Calculated properties

## Mo on Se's site in free-standing monolayer 2H-WSe2
HSE06 hybrid DFT results
remark: not checked against measurements
formation energy when neutral (from bcc Mo and solid Se): 5.07 eV

## Zr_W in free-standing monolayer 2H-WS2
r2SCAN+rVV10 results
remark: not checked against measurements
E^f[D^0] with hcp Zr and bcc W as reservoirs: -0.64 eV

## Re_Mo in free-standing monolayer 2H-MoS2 under 2% biaxial compressive strain
r2SCAN+rVV10 results
remark: a lower bound, as the guest's own compounds aren't counted; not checked against measurements
Mo-rich formation energy for charge state q = 0, with rhenium supplied from its hcp metal: 2.00 eV
S-rich formation energy for charge state q = 0, with rhenium supplied from its hcp metal: -0.73 eV